Calculated properties

compound	symmetry	case	method	remark	result
Pd₅Ag₄	I4/mmm	-	TM	-	density of electronic states g(E) within roughly 0.4 eV on either side of the Fermi level 0.702 states/eV per atom
YNbN₂	P6₃/mmc	-	GGA-PBEsol	-	density of electronic states g(E) within roughly 0.2 eV on either side of the Fermi level 0.021 states/eV per atom; Hill-averaged shear modulus GH 169.8 GPa; Young's modulus E in the Hill approximation 416.1 GPa; elastic constant C11 458.4 GPa; elastic constant C12 145.1 GPa; elastic constant C13 137.3 GPa
Co₃PtNi₂	-	film with its surfaces parallel to the (100) planes, film thickness ~11 Å, plane indexed on the ordered lattice, Cu replacing the outermost Ni atoms	GGA-PBEsol	-	magnetic moment per atom 1.1 Bohr magnetons per atom
Mg₂Rh₅B₄	Fmmm	N-on-B substitution, 25% N doping	HSE	-	density of electronic states g(E) within roughly 0.4 eV on either side of the Fermi level 0.252 states/eV per atom
RuCo₅Cu₂	P6̄m2	-	DFT-LDA	-	density of electronic states g(E) within roughly 0.4 eV on either side of the Fermi level 1.128 states/eV per atom; spin polarization ratio near the Fermi energy -22.87 %; highest spin magnetic moment among all atomic sites 1.517 Bohr magnetons
CsLaTeS	P1	-	HSE	-	mean atomic volume 38 Å³ per atom
ScCr₂Pd₉	P4/mmm	neutral Pd on the Sc site, simulation box of 48 atoms	r²SCAN	not the ground state; doubtful	net spin magnetisation per cell 26.57 Bohr magnetons
GaAl₃N₂P₂	P3m1	-	GGA-PBEsol	-	Hill-averaged shear modulus GH 51.43 GPa; Young's modulus E in the Hill approximation 134.2 GPa; elastic constant C11 178.6 GPa; elastic constant C12 71.77 GPa; elastic constant C13 75.35 GPa; elastic constant C33 234.4 GPa
PdCuF₆	R3̄	Cd-on-Cu substitution, 1/4 substitution	GGA-PBEsol	-	density of electronic states g(E) within roughly 0.4 eV on either side of the Fermi level 0.289 states/eV per atom; spin polarization ratio near the Fermi energy -79.08 %; net spin magnetisation per cell 3 Bohr magnetons; highest spin magnetic moment among all atomic sites 0.718 Bohr magnetons
Ti₄AlCNO	Imm2	-	GGA-PBEsol	-	density of electronic states g(E) within roughly 0.4 eV on either side of the Fermi level 0.300 states/eV per atom; enthalpy of mixing ΔH_mix from the P6̄m2 end members Ti₄AlC₂O and Ti₄AlN₂O -26.02 meV per atom
LaInOSe2	P4/nmm	(100) surface, 8.2 Å film	r²SCAN	-	ionization energy 4.8 eV
(112̄0) ScPtNiGa surface	P6₃mc	10.4 Å thick	r²SCAN	-	work function φ 4.3 eV
Y₃GaO	Cmcm	-	r²SCAN	-	density of electronic states g(E) within roughly 0.4 eV on either side of the Fermi level 0.674 states/eV per atom; Hill-averaged shear modulus GH 52.22 GPa; Young's modulus E in the Hill approximation 129.4 GPa; Poisson's ratio from the Hill-averaged bulk and shear moduli 0.239; polycrystalline P-wave velocity 5.245 km s⁻¹; transverse acoustic velocity vT in polycrystalline form 3.072 km s⁻¹
(001) Sc₄FeTe surface	C2/c	7.6 Å thick	r²SCAN+rVV10	-	work function φ 3.2 eV
Cu₄Zn₂Ge₂S₄Te₃Se	P1	-	HSE	-	mass per unit volume 5.226 g/cm³; ⟨dNN⟩ 2.361 Å; cell parameter a 6.863 Å; lattice parameter b 6.923 Å; lattice constant c 7.969 Å; average distance from Te to its 4 nearest neighbors 2.598 Å
Rb₂PdPtO₄	Pm	neutral vacancy on the O sublattice (site 1 of 2), simulation box of 32 atoms	HSE	doubtful: the average over energy may be far from the value at the Fermi level itself, and can even change the other way	density of electronic states g(E) within roughly 0.4 eV on either side of the Fermi level 0.330 states/eV per atom